Computed values

crystal & symmetry & system & method & remark & result & measured \\
\hline
TiAl3-type TaPd3 & - & +3% biaxial strain in the (001) plane & DFT-r2SCAN & - & relative change in the (001) interplanar spacing -3.251 % & - \\
Si5C & Imm2 & - & SevenNet-l3i5 (machine-learned potential) & doubtful: it relaxed to a cell whose proportions differ from the given one's by over 8% & volume per atom 16.6 Å³ per atom & - \\
LaGe5 & Immm & - & SOGGA11 & - & near-Fermi-level density of states (DOS, window half-width ≈ 0.4 eV) 0.415 states/eV per atom & - \\
RbSnInBr4Cl2 & C2 & -0.8% biaxial strain in the (001) plane & PET-OMat-S (machine-learned potential) & - & volume per atom 38.8 Å³ per atom & - \\
Ca2NbN3 & C2/c & - & DFT-r2SCAN & - & CBM effective mass 0.54 m_e & - \\
SrMgO2 & I41/amd & - & RPA@r²SCAN & - & formation enthalpy -2.83 eV/atom & - \\
Al2GaB2P5 & Cm & +3% uniaxial strain along [010] & DFT-HSE06 & - & volume per atom 16.9 Å³ per atom & - \\
Hf2PdN & P63/mmc & - & MS2 & - & volume per atom 14.8 Å³ per atom & - \\
Mg2CoO3 & P-3m1 & - & DFT-HSE06 & - & a 2.985 Å; unit cell dimension c 7.295 Å; density 4.588 g/cm3; mean nearest-neighbour (NN) spacing 2.100 Å; mean bond length at the Co site for 6-fold coordination 2.130 Å & - \\
YPd2Ge2 & I4/mmm & -0.5% uniaxial strain along [100] & DFT-r2SCAN & - & lowest zone-center optical phonon frequency (negative if imaginary) 79.56 1/cm & - \\
Ca3N2 (calcium nitride) & P-3m1 & +2.4% biaxial strain in the (10-10) plane & GW (G₀W₀@r²SCAN) & - & theoretical band gap 2.43 eV & unstrained Ca3N2 (α, anti-bixbyite, Ia-3): band gap = 1.55 eV \\
Mg2HgZnTe4 & Pmm2 & -0.8% biaxial strain in the (100) plane & DFT-r2SCAN & - & volume per atom 32.5 Å³ per atom & - \\
MoIr & P4/mmm & - & optB88-vdW & - & near-Fermi-level density of states (DOS, window half-width ≈ 0.2 eV) 0.536 states/eV per atom; avg. Fermi velocity vF 7.259 10⁵ m/s & - \\
Ag3Ga & P-6m2 & - & DFT-PBEsol & - & c13 83.02 GPa; c33 174.6 GPa; c44 33.97 GPa; Poisson's ratio νH in the Hill approximation 0.361; longitudinal wave velocity of the polycrystalline aggregate 3.942 km/s; speed of sound (shear waves, polycrystal) 1.840 km/s & - \\
Mg6SeTe5 & R3 & - & DFT-HSE06 & doubtful: it includes the strain energy of another functional's geometry & formation enthalpy -1.09 eV/atom & - \\
low-temperature orthorhombic sodium cyanide & Pmmn & - & DFT-HSE06 & - & theoretical lowest direct bandgap 7.087 eV & - \\
Rb2HfCl4Br2 & I4/mmm & - & DFT-HSE06 & doubtful & CBM effective mass 1.44 m_e & - \\
Ga2B2P3Sb & R3m & - & DFT-r2SCAN & doubtful & c-axis κ_lat at 300 K 22.24 W/mK & - \\
Hf2Ta2CN3 & Cmmm & on the lattice of Hf2Zr2CN3 & DFT-PBEsol & - & near-Fermi-level density of states (DOS, window half-width ≈ 0.2 eV) 0.334 states/eV per atom & - \\
Li2CdGeS2Te2 & Fmm2 & - & DFT-HSE06 & - & theoretical lowest direct bandgap 1.309 eV & - \\
MgYAu2Cd2 & P-3m1 & - & PET-MAD-S 1.6 (machine-learned potential) & - & lowest zone-center optical phonon frequency (negative if imaginary) 44.08 1/cm & - \\
CrRe3Fe2Al2 & Fmmm & - & DFT-PBEsol & - & mean bond length at the Re site for 14-fold coordination 2.723 Å & - \\
InGa2AlSb4 & I-4 & +3% uniaxial strain along [110] & DFT-PBEsol & - & lowest zone-center optical phonon frequency (negative if imaginary) 48.89 1/cm & - \\
ordered SnS0.6Se0.4 & C2/m & - & PBEsol+SOC & doubtful: it includes the strain energy of another functional's geometry & formation enthalpy -0.45 eV/atom & - \\
IrCuAl4 & P4/mcc & - & DFT-r2SCAN & without LO-TO splitting & highest phonon wavenumber at q = 0 (without LO–TO splitting) 378 1/cm & - \\
Cs2MgCdAsP & I212121 & - & PBEsol+D3 & doubtful: it includes the strain energy of another functional's geometry & formation enthalpy -0.56 eV/atom & - \\
chalcopyrite zinc tin phosphide & - & at 1 GPa & PET-OMat-S (machine-learned potential) & - & volume per atom 22.9 Å³ per atom & - \\
Cu2TeI6 & R-3 & - & HSE06+D3 & - & lowest zone-center optical phonon frequency (negative if imaginary) 32.62 1/cm & - \\
Ba2TaS2Se2 & I4/mmm & - & PET-OMat-S (machine-learned potential) & - & volume per atom 27.7 Å³ per atom & - \\
half-Heusler titanium cobalt antimonide & - & +0.8% biaxial strain in the (001) plane & PET-OMAD-S (machine-learned potential) & - & volume per atom 16.6 Å³ per atom & - \\
BaRh2Cd & R-3m & - & DFT-PBEsol & - & volume per atom 24.8 Å³ per atom & - \\
CuAgCoBr4 & I-4 & +3% uniaxial strain along [110] & PBE0 & - & net magnetization 0.43 μB per atom & - \\